First-principles data

formula, case, functional, remark, energy difference ΔE (this structure minus the polar one) [meV per 8-atom cell]
"NbOI2-type monolayer of TaOClI (Cl above, I below)", "undistorted form, cell fixed to the polar phase", r2SCAN+rVV10, not checked against measurements; it has no polar well, 0.0